DFT results

We ran transition-state theory on HSE06-D3(BJ)//r²SCAN+rVV10 with a ωB97M-V cluster correction on the etch step (*O)3Si(OH) + HF(g) + NH3(g) → (*O)2SiF(OH) + *OH + NH3(g) (HF breaking the Si-O back bond, with NH3 as the proton's relay) on amorphous SiO2 with 1.4 free OH per nm² (at the Si that starts bonded to O at 1.62, O at 1.64, O at 1.64 and O at 1.66 Å, whose 1.66 Å bond breaks, 1.45 nm² cell) (remark: r2SCAN+rVV10 missed its lab check on barriers; a higher saddle may lie on the way; one patch of a glass that a learned potential made; one site of one small amorphous model; the barrier may be largely the molecule's release from another site; the saddle may be that of another motion; the surface is metastable, as it has a lower form) and found that its base-10 logarithm of the first-order rate constant in s⁻¹ for reaction of the adsorbed reactant at 25 °C is -5.8, its base-10 logarithm of the first-order rate constant in s⁻¹ for reaction of the adsorbed reactant at 250 °C is 2.4 and its base-10 logarithm of the first-order rate constant in s⁻¹ for reaction of the adsorbed reactant at 600 °C is 6.7.